First-principles data

We ran MACE-MPA-0+D3(BJ) (machine-learned potential) on rhombohedral Na2NbNO6 (#155) and found that its atomic volume is 14 Å3/atom.
When tetragonal TiTaO4 (#115) is calculated with PBE, the magnetic moment is 0.2 Bohr magnetons per atom.